transition state of the gas-phase protolysis Rh(hfac)(CO)2 + HCl → RhCl(CO)2 + Hhfac, singlet path; Hhfac: hexafluoroacetylacetone (enol), hfac: hexafluoroacetylacetonate by ωB97X-D3(BJ) → Rh-O distance (breaking bond) 2.07 Å, Rh-O Mayer bond order (breaking bond) 0.42, H-Cl distance (breaking bond) 1.32 Å, H-Cl Mayer bond order (breaking bond) 0.86, Rh-Cl distance (forming bond) 2.55 Å, Rh-Cl Mayer bond order (forming bond) 0.39